{"compound": "(2×1)-reconstructed Ge(100) surface with one Ge–SH and one Ge–H per dimer, all Ge–SH on the same side of the row", "system": "surface S atom (bonded to Ge, and to Hf of the adsorbate; accepting an H bond from S; 0.1 Å below the adsorbate-free surface's top heavy atom) beside the adsorbed product of the step S-H* + HfCl4 → S-HfCl3* + HCl, surface coverage 0.78 nm⁻²", "method": "r2SCAN+rVV10", "remark": "the product may have lower forms", "bond length S-Ge [Å]": 2.24, "bond length S-Hf (to the adsorbate) [Å]": 2.42, "hydrogen-bond length from H to its acceptor (accepted from S) [Å]": 2.60}